Cr1 Mn2 Si1 (Fm-3m, no. 225), Co substituting for Mn, 1 in 16 / r2SCAN / substitution energy: -0.24 eV
At1 Fr1 Mn1 O6 (P312, no. 149), neutral interstitial Mn, 27-atom cell, from the pure elements / r2SCAN (remark: not the ground state) / E_f: 0.85 eV
WAlO4 (C2/m) / revTPSS (remark: doubtful: it includes the strain energy of another functional's geometry) / ΔH_f: -2.44 eV atom⁻¹
Cr1 Mn1 Nb2 (P4/mmm, no. 123) / r2SCAN / length of lattice vector a: 4.340 angstrom / lattice constant c: 3.066 angstrom
(11-20)-oriented ordered In0.25Al0.75As0.75Sb0.25 surface (P3m1, no. 156), 6.2 Å film / r2SCAN+rVV10+SOC (remark: doubtful: it includes the strain energy of another functional's geometry) / surface energy per unit area: 0.75 J/m^2
Co1 Fe2 (I4/mmm, no. 139) / HSE12s / magnetization M: 2.68 μB per atom
Mn5 Si3 (P63/mcm, no. 193) / SOGGA / DOS near E_F (about ±0.4 eV): 1.179 states/eV per atom
As1 Ca1 Cu4 Sb1 (Cmmm, no. 65) / MS0 (remark: doubtful: it includes the strain energy of another functional's geometry) / ΔH_f: -0.31 eV atom⁻¹